Computed values

PBEsol on HSE06 geometries predicts that Y on Al's site next to interstitial O in α-Al2O3 [R-3c] (charge -1, spin 1/2, about C1 symmetry, nucleus: Al with 7 O at 1.85 to 2.13 Å, 2.0 Å from the atom with the most spin) (remark: this charge is never the stable one) has a ²⁷Al nuclear quadrupole coupling constant (NQCC) of 2.75 MHz and an atomic spin population (Voronoi partitioning) of -0.004 electrons.
HSE06 on r2SCAN geometries gives F-43m GaAs with [Tl_Ga] = 1.4×10²¹ cm⁻³ (6.25% of Ga sites) (periodically doped with neutral impurities, r2SCAN cell parameters from before doping, excluding SOC) (remark: this method missed its lab check) a calculated Δ(EC − EV) on doping for the host-like band edges of -0.078 eV.
r2SCAN ΔSCF on r2SCAN+rVV10 geometries gives a C atom (in a molecule with no bond to the surface; bonded to O and Co; one of 6 alike) of intact adsorbed dicobalt hexacarbonyl tert-butylacetylene on amorphous SiO2 with 4.1 Si-CH3 per nm² (coverage 0.69 per nm²) (remark: not checked against measurements; one small patch, and a learned potential made the glass) an initial-state part of the C 1s shift (relative to C bonded to O and Co in gaseous CCTBA, a mean over 6 such atoms) of -0.39 eV.
DFT (PBEsol) gives tetragonal (P42/nmc) ZrO2 with Pr on 18.8% of the cation sites and compensating vacancies on 4.69% of the O sites (stress-free, one quasi-random Zr26Pr6O61 cell) (remark: the same calculation in r2SCAN+rVV10 missed its lab check; the tetragonal cell is distorted, and is tetragonal only on average; nearer to cubic than to tetragonal) a total energy relative to monoclinic of -81.4 meV per formula unit.